| Formula | Symmetry | System | Theory | Result |
|---|---|---|---|---|
| RuPtZnAl | F-43m | - | r2SCAN | Re(ε) at 633 nm 0.36; ε″(633 nm) 15 |
| Ba2Zn2P2O | C2/m | - | r2SCAN | ratio of bulk to shear moduli (K/G) 1.67; speed of sound (longitudinal) 4.54 km s⁻¹; transverse speed of sound 2.62 km s⁻¹; mean sound speed 2.91 km s⁻¹; Debye characteristic temperature 311 K; theoretical minimum κ$_L$ 0.70 W/(m K) |
| ZrTi$_2$Bi | Cmcm | - | r2SCAN | V$_{zz}$(Zr) -3.26 ×10²¹ V/m²; asymmetry parameter of the electric field gradient at Zr 0.01; magnitude of the Zr quadrupole coupling constant 13.9 MHz; highest Zr NQR frequency 4.16 MHz; V$_{zz}$(Bi) 6.14 ×10²¹ V/m²; asymmetry parameter of the electric field gradient at Bi 0.04 |
| NbRhSi | Pnma | - | r2SCAN | Re(ε) at 633 nm 4.1; ε″(633 nm) 29 |
| AgMg$_2$AlTe$_4$ | I-42m | - | r²SCAN+rVV10 | in-plane (ab) hole effective mass 1.0 m_0; hole effective mass along c 0.84 m_0 |
| SrCaAuSi3 | Fmmm | - | r2SCAN | magnitude of the Ca quadrupole coupling constant 0.410 MHz; highest Ca NQR frequency 0.085 MHz |
| ZrCo$_4$Au | F-43m | - | r2SCAN | small-sphere absorption in water over the 400–700 nm range 14 μm²/μm³; small-sphere absorption in water over the 700–1350 nm range 4.4 μm²/μm³ |
| Ca$_2$NbVO$_6$ | P-1 | - | r²SCAN+U shifted to the HSE06 gap | n(589 nm) at 26° from c 2.28; n(589 nm) at 66° from c 2.31; refractive index at 589 nm in a direction 42° from the a axis 2.33 |
| CsAu$_2$PS$_4$ | I222 | - | r²SCAN+rVV10 | electron mass parallel to the a-axis 0.62 m_0; effective mass of electrons along the crystallographic c axis 0.65 m_0; electron effective mass along b 0.68 m_0 |
| TiFeZn | I4mm | - | r2SCAN | log-log slope of magnetic moment versus volume 1.61; bulk modulus B 116 GPa |
| Ca$_2$Pd$_3$CuAs$_4$ | P-4m2 | - | r2SCAN | spectral extent of optical hyperbolicity 0.00 eV; average interband contribution to Im(ε) in the 800–2500 nm range 39 |
| Hf$_4$Co$_2$Bi$_5$ | P2/m | - | r²SCAN+rVV10 | Fermi-level DOS including spin-orbit effects 0.50 per eV per atom |
| MgIrSn$_3$ | C2/m | 119Sn Mössbauer spectrum | r2SCAN | mean isomer shift δ with respect to CaSnO$_3$ or SnO$_2$ 2.15 mm/s |
| Ra$_2$ZrSnO$_6$ | Fm-3m | - | r2SCAN | V/N 14.9 Å^3/atom |
| SrRh2F11 | I4/mcm | - | r2SCAN | closest Rh–F contact distance 1.83 angstrom; closest Sr–F contact distance 2.52 angstrom |
| Sc$_8$CoAg$_2$ | Cm | - | r2SCAN | V$_{zz}$(Co) -9.13 ×10²¹ V/m²; asymmetry parameter of the electric field gradient at Co 0.58; magnitude of the Co quadrupole coupling constant 92.7 MHz; highest Co NQR frequency 19.2 MHz; V$_{zz}$(Ag) 6.41 ×10²¹ V/m²; asymmetry parameter of the electric field gradient at Ag 0.46 |